| Compound | Symmetry | System | Functional | Remark | Result |
|---|---|---|---|---|---|
| the gas-phase oxidative addition Ir(C2H4)Cp + H2 → IrH2(C2H4)Cp | - | - | CCSD(T)//ωB97X-D3(BJ) | the same calculation in ωB97M-V missed its lab check on transition metals' reaction enthalpies | reaction enthalpy at 298 K -185.6 kJ/mol |
| amorphous InGaZnO4 (cooled at 270 K/ps) | - | O atom (bonded to 2 In and 2 Zn; 3.19 Å from the defect) at interstitial H (charge -1; as a hydroxyl; nearest metals Zn at 2.5 Å, Ga at 2.8 Å, In at 2.9 Å, Zn at 3.0 Å and Ga at 3.1 Å) | DFT (r2SCAN) | such values missed their lab check; a learned potential made the glass; metals trap two of the electrons, and in HSE06 such forms are almost never as stable as charge +1; includes a lasting rearrangement of the glass | quadrupole coupling C_Q of ¹⁷O 1.66 MHz; field-gradient asymmetry η 0.48 |
| pair of neutral Mn and Te atoms in vacuum | - | lowest electronic state found, spin-unrestricted | scalar-relativistic ωB97M-V | unlike r2SCAN's | net number of unpaired spins (0.35 Å apart) 3; net number of unpaired spins (1 Å apart) 1 |
| gaseous Rh(Me-amd)⁻ | - | quartet, anion of: (N,N'-dimethylacetamidinato)rhodium | PBE0-D3(BJ)//ωB97X-D3(BJ) | the doublet is spin-contaminated, so the true gap may differ much; a ground state's spin is unsure | electronic energy of the doublet relative to the quartet 0.06 eV |
| aqueous acid–base equilibrium [Pd(OH)2(H2O)2] ⇌ H⁺ + [Pd(OH)3(H2O)]⁻ | - | - | DLPNO-CCSD(T)/CBS//B3LYP-D4 plus ωB97M-V/SMD solvation with no outer waters and a literature proton hydration energy | the same calculation in ωB97M-V/SMD missed its lab check; the method's mean absolute error on like measurements is 4.4 log units | pKa at 25 °C 11.6 |
| a-In–Ga–Zn–O with cation ratio In:Ga:Zn = 5:1:3 | - | Zn atom (bonded to 4 O and 1 H; to 4 O without the defect; 1.99 Å from the defect) at an O vacancy holding two H (charge 0; as two H on metals; the missing O was bonded to 2 In and 1 Zn; nearest metals In at 2.1 Å, In at 2.1 Å, Zn at 2.2 Å, In at 3.2 Å and Zn at 3.2 Å) | LAK on r2SCAN geometries | such values missed their lab check; a learned potential made the glass | quadrupole coupling C_Q of ⁶⁷Zn 17.4 MHz |
| wurtzite ZnO | P63mc | N-for-O substitution | DFT (r2SCAN) | - | distance from the N atom to its nearest neighbour, Zn (charge +1) 1.95 Å; displacement of the N atom from the lattice site (charge +1) 0.02 Å; distance from the N atom to its nearest neighbour, Zn (charge 0) 1.94 Å; displacement of the N atom from the lattice site (charge 0) 0.01 Å |
| bare Si(100) in the p(2×2) buckled-dimer reconstruction | - | N atom (bonded to 2 C and Si) of intact adsorbed SiH3(NiPr2), coverage 0.85 per nm² | HSE06 ΔSCF on r2SCAN+rVV10 geometries | not checked against measurements; at best metastable, as a reacted form is lower | core-level N 1s binding-energy shift (relative to N bonded to 2 C and Si in gaseous SiH3(NiPr2)) 0.09 eV |